Simulation summary

1. cubic perovskite KGeI3: r²SCAN calculated smallest direct gap 0.440 eV
2. PtSe2, 2D slab, in-plane uniaxial ε = -0.5%, ⊥ shortest lattice translation: r²SCAN calculated smallest direct gap 1.793 eV
3. In2GaAl3As6 (Cm): HSE06@PBE calculated smallest direct gap 1.151 eV
4. PbSi4C5 (R3m): PBE calculated smallest direct gap 0.984 eV